crystal & symmetry & theory & remark & net magnetic moment [μB/atom] \\
\hline
orthorhombic Si$_2$CN$_4$ & Aea2, No. 41 & r²SCAN+rVV10 & - & 0.00 \\
orthorhombic ZnCa$_2$N & Cmcm, No. 63 & r2SCAN & - & 0.00 \\
orthorhombic YLa$_2$Sb$_2$ & Pnma, No. 62 & PBEsol & the magnetic order is undecided & 0.14 \\
tetragonal BiOS & I4/mmm, No. 139 & r²SCAN+rVV10 & - & 0.00 \\
Zn2Si2BiAs3 & C2 & HSE06 & - & 0.00 \\
rhombohedral GeSb$_3$Se$_6$ & R3, No. 146 & r²SCAN+rVV10 & - & 0.00 \\
cubic MgY$_2$Te$_4$ & Fd$\bar{3}$m, No. 227 & r²SCAN+rVV10 & - & 0.00 \\
rhombohedral Ag$_6$CsCl$_{12}$ & R$\bar{3}$, No. 148 & r²SCAN+rVV10 & - & 0.00 \\